Calculated properties

r2SCAN predicts that zircon-type lutetium vanadate in No. 141 (uniaxial strain ε = -1.2% along [001]) has a lattice constant a of 7.040 Å, a lattice constant c of 6.140 Å, a density of 6.327 g/cm³, a mean distance to the nearest neighbour of 1.794 Å, a shortest distance from O to its first shell of neighbours of 1.703 Å and a longest distance from O to its first shell of neighbours of 1.703 Å. When unstrained LuVO4 (zircon type, I41/amd) is measured, the density is 6.23 g/cm³. When unstrained LuVO4 (zircon, I41/amd) is measured, a = 7.026, c = 6.231 Å. HSE06 gives monoclinic InSi3C3N in No. 6 a calculated smallest direct gap of 3.592 eV. r2SCAN gives rhombohedral AgScSe2 in No. 160 (uniaxial strain ε = +3% along [0001]) a volume of 24.0 Å³/atom. PBEsol predicts that monoclinic InScSe3 in No. 11 (remark: without LO-TO splitting) has a highest zone-center phonon of 283 cm-1. r2SCAN+D3(BJ) predicts that tetragonal AlAgAu2 in No. 123 has a formation energy of -0.25 eV/atom. vdW-DF3-opt2 gives cubic ZrSr6O8 in No. 225 (remark: without LO-TO splitting) a highest zone-center phonon of 558 cm-1. HSE06 predicts that Fe2Co in P-3m1 (+1.5% biaxial strain in the (0001) plane) has a magnetic moment of 2.51 μB/atom. r2SCAN gives orthorhombic Nb3HfN4 in No. 25 a formation energy of -1.43 eV/atom. HSE06 predicts that monoclinic Sc2Se3 (scandium sesquiselenide) in No. 11 has a calculated band gap of 1.87 eV. Measurements on Sc2Se3 (Fddd) find a band gap of 2.13 eV. optB88-vdW gives CsCl2 in I4/mmm (-1.5% uniaxial strain along [100], other dimensions held) an energy relative to the unstrained cell of 0.599 meV/atom and a uniaxial stress, positive in tension of -0.343 GPa. vdW-DF-C09 predicts that tetragonal Ag5Co in No. 123 (remark: doubtful: it includes the strain energy of another functional's geometry) has a formation energy of 0.20 eV/atom. HSE06 predicts that monoclinic Zn2Mg2CdS2Te3 in No. 8 has a calculated band gap of 2.11 eV. r2SCAN gives rhombohedral Cd5Hg3S8 in No. 160 an electron effective mass of 0.09 m_e. PET-OMat-S (machine-learned potential) gives tetragonal Cu2Ag2Ti3Zr in No. 107 a transverse speed of sound in a polycrystal of 2.490 km/s and an elastic Debye temperature of 325.6 K. MS-PBEl predicts that rhombohedral Zn2Pb3Se5 in No. 160 (remark: doubtful: it includes the strain energy of another functional's geometry) has a formation energy of -0.48 eV/atom. PBEsol predicts that cubic Sn3CaTe4 in No. 221 has a bulk modulus of 47 GPa.